Calculated properties

| compound | case | theory | remark | result |
|---|---|---|---|---|
| amorphous Ga2O3 | Ga atom (bonded to 5 O at 1.86 to 1.99 Å), defect-free, quenched sample 1 | r2SCAN | such values missed their lab check; a learned potential made the glass; the sign means little, as η is near 1 | nuclear quadrupole coupling constant C_Q of ⁷¹Ga 21.4 MHz; quadrupole asymmetry parameter η 0.94 |
| diamond (carbon) | Cu interstitial defect (Cu_i), defect charge +1, carrier-phonon scattering not included | HSE06 (partly with r2SCAN force constants) + T-matrix and Boltzmann transport | the same calculation in r2SCAN missed its lab check on dopants that give free carriers; may not be converged in the phonon mesh; from a small supercell, whose images affect the defect strongly | critical defect concentration for a 10% drop in κL at room temperature 5.1e+17 cm^-3; critical defect concentration for a 50% drop in κL at room temperature 9.3e+18 cm^-3 |
| reduced-density amorphous InGaZnO4 (ρ = 5.53 g cm⁻³) | O atom (neighbours Ga at 1.83 Å (which has 4 O), Ga at 1.92 Å (4 O), In at 2.06 Å (5 O); 1.38 Å from the defect) at an O vacancy (charge +2; the missing O was bonded to 1 In, 2 Ga and 1 Zn; nearest metals Ga at 2.1 Å, Ga at 2.2 Å, In at 2.5 Å, Zn at 2.8 Å and Ga at 3.7 Å) | r2SCAN ΔSCF | not checked against measurements; a learned potential made the glass; without the cell's charged background, about 0.2 eV higher per unit of positive charge | oxygen 1s core-level binding energy minus its mean value in the film without defects 0.73 eV |
| adsorbate-free Cu(111) | Cl atom (bonded to Mo, and to Cu of the surface; one of 2 alike) of intact adsorbed MoCl5, surface coverage 1.14 nm⁻² | r2SCAN ΔSCF on r2SCAN+rVV10 geometries | not checked against measurements | Cl 2p3/2 initial-state shift vs. H-bound Cl in HCl(g), adsorbate-free surface work function added -0.02 eV |
| Cl on O's site in amorphous In-Ga oxide (In:Ga = 1:1) | mean over sites, Fermi level at the conduction band minimum, against ½Cl2 and ½O2 | HSE06 | a learned potential made the glass; not checked against measurements; some of its traps are shallow in r2SCAN, and may ionise in a larger cell | defect formation energy, q = -1 3.67 eV |
| gas-phase dissociation TeHPh → TeH + Ph | - | PBE0-D3(BJ)//ωB97X-D3(BJ) | not checked against measurements | bond dissociation energy D_0 2.63 eV |
| gas-phase dissociation SiCl(NHMe) → SiCl + NHMe | - | B2GP-PLYP-D3(BJ)//ωB97X-D3(BJ) | not checked against measurements | bond dissociation energy D_0 4.27 eV |
| S substituting for one Co atom at a depth of 0.7 Å in Si-terminated CoSi2(111) | sulfur relaxes away from the ideal site | BEEF-vdW on rescaled rev-vdW-DF2 geometries | the same calculation in rev-vdW-DF2 missed its lab check on pure metals; the thin clean slab is slightly more stable with its upper planes slid | substitutional formation energy (S from H2S(g) − H2(g), Co to ferromagnetic solid Co) 0.58 eV; impurity segregation energy, E(this site) − E(same site type 3.8 Å deep) -1.61 eV |